Calculated properties

- the transition state of the gas-phase oxidative addition RhCl(PF3) + PH3 → RhH(PH2)Cl(PF3), triplet path: ωB97X-D3(BJ) length of the breaking P–H bond 2.08 Å, Mayer bond order of the breaking P–H bond 0.21, bond-forming Rh···P distance 2.18 Å, MBO(Rh···P) for the bond being formed 1.17, bond-forming Rh···H distance 1.57 Å, MBO(Rh···H) for the bond being formed 0.71